Q: What does r²SCAN+rVV10 give for one N2 molecule on free-standing pristine monolayer InSe (at the transition state for passing through) (remark: bonds of the sheet break open)?
A: The distance between the center of mass and the sheet midplane is 2.96 angstrom, the acute angle between the molecular axis and the normal to the sheet is 19 deg, the q_Bader(molecule) is -0.23 e, the minimum distance between N of the molecule and In of the sheet is 2.35 angstrom, the intramolecular N-N bond length is 1.116 angstrom and the guest-induced pore widening (mean lateral shift of the nearest atoms away from the guest) is 0.88 angstrom.